[r²SCAN] NaCuS2 (101) surface (Pnnm, No. 58) (remark: may be polar): surface energy per unit area = 0.3 J/m^2
[r²SCAN] Ba(OCN)I (100) surface (Pnma, No. 62): surface energy per unit area = 0.2 J/m^2